LaCa₆ [#148]
functional: r2SCAN meta-GGA
density of states within about 0.2 eV of the Fermi level: 1.470 states/eV per atom

AgScTeS [#24]
functional: DFT-LDA
mean electron mass: 0.65 m_e

NiOF₃ [#12], -2.4% [010] uniaxial strain, lateral dimensions fixed
functional: rVV10
remark: doubtful: the cell isn't fully relaxed
net moment: 0.4 μB/atom

S [#136]
functional: r²SCAN+D3(BJ)
density of states within about 0.2 eV of the Fermi level: 0.595 states/eV per atom
mean Fermi velocity: 4.582 10⁵ m/s